Calculated properties

| Crystal | System | Theory | Remark | Result |
|---|---|---|---|---|
| Sn substituting for Al at the Σ5 (310)[001] symmetric tilt grain boundary in θ-CuAl2 | one solute atom per 0.91 nm² | DFT-r2SCAN | not checked against measurements | free-surface minus interface segregation energy per solute atom (Rice-Wang, negative = embrittling), with the solute at its as-cleaved surface site -0.66 eV; change in work of separation per unit area (solute left in its as-cleaved position) -0.12 J m-2; segregation energy at the free surface without solute redistribution after cleavage, zero at a substitutional site in bulk CuAl2 (negative = segregates) -0.92 eV |
| interstitial oxygen at the Σ = 5 (310)[001] symmetrical tilt grain boundary in fluorite-type CoSi2 | one solute atom per 0.89 nm² | DFT-r2SCAN | not checked against measurements; the host has moments that may be an artifact; the fracture surfaces are metastable | Rice-Wang ΔW_sep per solute, most favorable free-surface site on either side of the fracture (< 0 embrittling) -1.20 eV; change in work of separation per unit area (solute at its most stable site on either fracture surface) -0.22 J m-2; surface segregation energy from an interstitial site in bulk CoSi2, solute at its most stable site on either fracture surface (negative if bound) -2.70 eV |
| Cl solute at the Σ5(310)[001] STGB in bcc Mo | one solute atom per 0.78 nm² | DFT-r2SCAN | only its sign was checked against measurements | free-surface minus interface segregation energy per solute atom (Rice-Wang, negative = embrittling), with the solute at its as-cleaved surface site -4.51 eV; change in work of separation per unit area (solute left in its as-cleaved position) -0.92 J m-2 |
| phosphorus on Ru sites in the RuAl(110) / Ta-terminated WC-type TaN(0001) coincidence interface | one solute atom per 1.51 nm², matched at 6:10 surface cells, rotated by 24.7°, TaN strained by 1.6% and -0.5% | RPBE | the same calculation in r2SCAN missed its lab check; an idealized interface, with no sites tried inside the TaN; a lower, rearranged form isn't counted; the conductor would break within itself first | Rice-Wang embrittlement energy per solute atom, signed negative for embrittlers and positive for cohesion enhancers, solute ending up on the TaN fracture surface -2.05 eV |
| Al at the coincidence interface of Mo(110) with Si-terminated 3C-SiC(111) | one solute atom per 0.84 nm², matched at 6:5 surface cells, rotated by 19.5°, SiC strained by 2.3% and 0.2% | DFT-r2SCAN | this method missed its lab check; an idealized interface, with no sites tried inside the SiC; includes a transfer of charge that parted faces wouldn't have | Rice-Wang embrittlement energy per solute atom, signed negative for embrittlers and positive for cohesion enhancers, solute ending up on the SiC fracture surface -0.72 eV; areal change in work of separation caused by the solute (negative if embrittling), solute on the SiC fracture surface -0.14 J m-2 |
| S_Al at the RuAl(110)//Ti(0001) CSL interface | one solute atom per 1.26 nm², matched at 10:18 surface cells, rotated by 5.3°, Ti strained by -2.2% and -4.2% | DFT-PBEsol | the same calculation in r2SCAN missed its lab check; an idealized interface, with no sites tried inside the Ti; the conductor would break within itself first | solute-induced change in the work of separation per solute atom in the Rice-Wang model, solute on the Ti side after fracture (negative = embrittling) -0.75 eV |
| interstitial N at the coincidence interface of Si-terminated CoSi2(111) with two sheets of graphene | one solute atom per 1.10 nm², matched at 3:7 surface cells, rotated by 10.9°, graphene strained by 0.1% and 0.1% | r2SCAN+rVV10 | the same calculation in r2SCAN missed its lab check; an idealized interface, with no sites tried inside the graphene | Rice-Wang embrittlement energy per solute atom, signed negative for embrittlers and positive for cohesion enhancers, solute ending up on the CoSi2 fracture surface 0.03 eV; areal change in work of separation caused by the solute (negative if embrittling), solute on the CoSi2 fracture surface 0.00 J m-2 |
| Mn at the Σ7 (0001) twist GB in hcp Ru | one solute atom per 1.33 nm² | DFT-r2SCAN | only its sign was checked against measurements | Rice-Wang ΔW_sep per solute, most favorable free-surface site on either side of the fracture (< 0 embrittling) -0.36 eV; change in work of separation per unit area (solute at its most stable site on either fracture surface) -0.04 J m-2 |
| O at the Mo/TiN coincidence phase boundary, (110) plane of Mo against the Ti-terminated (111) plane of TiN | one solute atom per 0.98 nm², matched at 14:13 surface cells, rotated by 0.8°, TiN strained by 0.2% and -2.7% | RPBE | the same calculation in r2SCAN missed its lab check; an idealized interface, with no sites tried inside the TiN | Rice-Wang embrittlement energy per solute atom, signed negative for embrittlers and positive for cohesion enhancers, solute ending up on the TiN fracture surface -2.30 eV |
| interstitial H at the coincidence interface of B20 CoSi(001) with two sheets of graphene | one solute atom per 0.77 nm², matched at 4:15 surface cells, rotated by 15°, graphene strained by 0.8% and -3% | RPBE+D4 | the same calculation in r2SCAN missed its lab check; an idealized interface, with no sites tried inside the graphene; the interface was relaxed in a higher electronic state; the host has moments that may be an artifact | change in work of separation per solute atom (Rice-Wang model, solute left on the graphene surface, negative for embrittlement) 1.59 eV |
| Al_Ti substitutional defect at the (113) twin boundary in C54-type TiSi2 | one solute atom per 0.72 nm², with a the shortest axis and c the longest | RPBE | not checked against measurements; the fracture surfaces are metastable | Rice-Wang ΔW_sep per solute, most favorable free-surface site on either side of the fracture (< 0 embrittling) -0.96 eV |
| substitutional Ag on the Sc site at the Σ5 (210)[001] symmetric tilt grain boundary in L1₂-ordered Al3Sc | one solute atom per 1.12 nm² | RPBE | not checked against measurements | free-surface minus interface segregation energy per solute atom (Rice-Wang, negative = embrittling), with the solute at its as-cleaved surface site -0.15 eV |